{"compound": "amorphous Si2N2O functionalized with NH2 at 1.7/nm², OH at 3.4/nm² and NH at 3.4/nm²", "system": "reaction N-H* + PH2(tBu) → N-PH(tBu)* + H2 (PH2(tBu) = (tert-butyl)phosphine), 1.18 nm² cell", "method": "r²SCAN+rVV10", "remark": "its edge-sharing tetrahedra may be unusually reactive; one patch of a glass that a learned potential made; the slab has a lower form", "length of the new P-N bond in the product [Å]": 1.71}